DFT results

Compound  Symmetry  System  Method  Electronic DOS in a window of about ±0.4 eV centered on the Fermi energy [states/eV per atom]
Nb$_2$SSe$_3$  P-6m2  neutral Se monovacancy (VSe) (site 3 of 3), 36-atom cell  vdW-DF-C09  0.732
IrAl$_5$ intermetallic  I4/mcm  neutral H interstitial (H$_\text{i}$), 24-atom cell  HSE  0.192